Simulation summary

Calculations on a Cl atom (bonded to Al; accepting 2 H bonds from O) of intact adsorbed AlEt2Cl on α-cristobalite SiO2(101) with 4.9 single silanols per nm² (coverage 0.61 per nm²) with r²SCAN ΔSCF on r²SCAN+rVV10 geometries (remark: not checked against measurements) yield a core-level Cl 2p3/2 binding-energy shift (relative to Cl bonded to Al in gaseous AlEt2Cl) of -0.66 eV, an initial-state part of the Cl 2p3/2 shift (relative to Cl bonded to Al in gaseous AlEt2Cl) of 0.09 eV and a final-state (screening) part of the Cl 2p3/2 shift (relative to Cl bonded to Al in gaseous AlEt2Cl) of -0.75 eV.
With HISS, we obtain for a single As vacancy near where HfO₂ meets the In-terminated (001) face of InAs (distance into InAs from interface 1 of 5.0 Å, interface 1 being the upper (001) face of InAs with cation termination, against HfO₂, neighbours 4 In) (remark: one site in one model; the same calculation in HSE06 missed its lab check) an E(+3/+1) − E_V, with E_V of InAs of 0.15 eV.
With PBE0-D3(BJ)/SMD//B3LYP-D4, we obtain for aqueous-phase silicon–nitrogen bond hydrolysis assisted by H₃PO₄ in silicon nitride modeled as the Si(OH)₃-NHSiF₃ cluster (3 extra explicit H2O, [etchant] = 1 M, associative pathway) (remark: this method missed its lab check; in ωB97M-V/SMD it lies below a neighboring minimum, so is no barrier from that side) a free energy of the hydrogen-transfer transition state TS2 with respect to the isolated reactants at 25 °C of 49.8 kJ mol⁻¹ and a free energy of the third transition state (Si-N bond breaking) with respect to the isolated reactants at 25 °C of 45.7 kJ mol⁻¹.
With B3LYP-D4/C-PCM with no outer waters, we obtain for aqueous [B(H2PO4)2(OH)(H2O)] (tetrahedral, singlet, ligand bound by 2 phosphoryl O, protonated at phosphoryl O ×4; ligand, in any protonation state: phosphate) a maximum harmonic frequency ω_max of 3811 cm^-1.
Calculations on an added Sn atom in a-LaAlO₃ (charge state +3, ground-state site in each structural model, averaged over models) with r2SCAN meta-GGA (remark: this method missed its lab check; a learned potential made the glass) yield a nearest-neighbour distance from Sn of 2.07 Å.
With r²SCAN with a full core hole, we obtain for an O atom (neighbours Zn at 1.93 Å (which has 4 O), Zn at 2.11 Å (4 O), In at 2.18 Å (5 O), In at 2.33 Å (5 O); 2.49 Å from the defect) at an O vacancy (charge +2; the missing O was bonded to 1 In and 3 Zn; nearest metals Zn at 2.2 Å, In at 2.3 Å, Zn at 2.5 Å, Zn at 2.5 Å and Zn at 3.4 Å) in amorphous InGaZnO_x (In/Ga/Zn molar ratio 3/1/2) (spectral broadening 1 eV, measured ZnO peak used as the energy calibration standard) (remark: not checked against measurements; a learned potential made the glass) an oxygen K-edge photoabsorption cross section at peak 1 of 5 of 0.85 Mb, a maximum cross-section σ_max of O K-edge absorption peak 2 of 5 of 0.87 Mb, a maximum cross-section of the 3rd of 5 peaks in the O K-edge absorption spectrum of 0.85 Mb, an O K-edge NEXAFS peak height (absolute cross section, 4th of 5 peaks) of 0.54 Mb and an O K-edge NEXAFS peak height (absolute cross section, 5th of 5 peaks) of 0.48 Mb.
With B3LYP-D4/C-PCM, we obtain for the third intermediate in the aqueous cleavage of the B-N bond of B(NH2)2-NHB(NH2)2 (a cluster model of boron nitride) by H3PO4 (3 further explicit waters, etchant at 1 mol/L, associative path; at this point: adduct) a B–N distance to the leaving group of 1.597 Å, a length of the new B-O bond of 1.457 Å and a bond angle between the newly attached and departing groups of 111 degrees.
With r²SCAN+rVV10, we obtain for the etch step (*Ge)GeH3 + HF(g) → *GeH + GeH3F(g) (HF breaking the last Ge-Ge back bond) on H-Ge(111) surface with each top Ge atom singly terminated (computational cell spanning 1.25 nm² in the surface plane) a Ge–H distance of the newly created bond at the product geometry of 1.54 Å.
With LAK on r²SCAN geometries, we obtain for a Zn atom (bonded to 4 O; 3.38 Å from the defect) at interstitial H (charge +1; as a hydroxyl; nearest metals Zn at 2.4 Å, Zn at 2.5 Å, Zn at 2.6 Å, Zn at 2.8 Å and Zn at 2.8 Å) in non-crystalline Ga-Zn oxide of metal composition Ga:Zn = 1:5 (remark: such values missed their lab check; a learned potential made the glass) a ⁶⁷Zn quadrupole coupling C_Q (eQV_zz/h) of 30.9 MHz.
With RPBE//rev-vdW-DF2, we obtain for the reaction Ir(Me-amd)(CO)2* → Ir(CO)2* + Me-amd* on Ir(111) precovered with 5.6 CO per nm² (1.61 nm² cell, Me-amd: N,N'-dimethylacetamidinate) (remark: a lower path may have been missed; DFT didn't follow the whole path; the reactant is unbound in this method, so this means little) an E_a from the adsorbed reactant of 1.14 eV.
Calculations on a Ga atom (bonded to 5 O; 3.71 Å from the defect) at an O vacancy (charge +2; the missing O was bonded to 1 In and 2 Ga; nearest metals Ga at 2.2 Å, Ga at 2.4 Å, Ga at 2.8 Å, Ga at 2.8 Å and In at 2.9 Å) in amorphous In-Ga oxide (In:Ga = 1:5) with r2SCAN meta-GGA (remark: such values missed their lab check; a learned potential made the glass) yield a ⁷¹Ga quadrupolar coupling constant C_Q of 18.1 MHz and an EFG asymmetry parameter η of 0.32.
With optB88-vdW//rev-vdW-DF2, we obtain for the splitting of surface-bound WOCl₄ into adsorbed WOCl₃ and one chlorine adatom on the silicon-terminated (112) face of tetragonal WSi₂ precovered with 7.2 hydrogen atoms per square nanometer (1.24 nm² of surface per periodic cell) (remark: the same calculation in rev-vdW-DF2 missed its lab check on clean surfaces' barriers; the layer rearranges into a higher form than its reference, and a lower one may exist; DFT didn't follow the whole path) an E_a from the adsorbed reactant of 0.77 eV.
With PBEsol on r²SCAN+rVV10 geometries, we obtain for a wurtzite Al₀.₆₇Sc₀.₃₃N(0001) capacitor with short-circuited Pt(111) electrodes (8 cation planes, zigzag-chain ordering, coherently strained fcc Pt, abrupt single-domain, Nb-substituted first electrode plane at the top interface, P toward the top interface) (remark: the same calculation in HSE06 missed its lab check; an electrode reconstructed) an electron SBH at the interface on the tail side of the polarization vector of 1.53 eV, an electron Schottky barrier height with polarization pointing toward the interface of 1.38 eV, a depth of the valence-band maximum below the electrode Fermi level (P away from the interface) of 1.25 eV and a p-type SBH (polarization into the interface) of 1.39 eV.
Calculations on Co on the Ti site in anatase TiO₂ (charge -1, spin 2, about Cs symmetry, nucleus: O with 2 Ti at 1.87 to 1.88 Å and 1 Co at 2.09 Å, 2.09 Å from the atom with the most spin) with r²SCAN on HSE06 geometries (remark: in a test radical the isotropic part was over 25% off the all-electron value) yield an isotropic part of the ¹⁷O hyperfine tensor of -13.0 MHz and a ¹⁷O anisotropic HFCC A_aniso (A∥ = A_iso + 2A_aniso) of -4.00 MHz.
Calculations on the reaction CrCl* + F* + SiCl4(g) → CrCl2* + SiFCl3(g) at a top Cr atom (originally bonded to 5 F) on fivefold site on the (011̄2) surface of CrF₃ (simulation cell with a 1.27 nm² cross-section parallel to the surface) with r²SCAN+rVV10 (remark: not checked against measurements; a state may be metastable) yield a ligand-uptake reaction energy of -0.37 eV.
With DD-PBE0 on HSE06 geometries, we obtain for As on Ge's site in rutile GeO2 (P42/mnm) (charge 0, spin 1/2, about D2h symmetry) (remark: this charge is never the stable one) a total spin population on the As atoms of 0.28 electrons, a total spin population on the Ge atoms of 0.08 electrons and a total spin population on the O atoms of 0.64 electrons.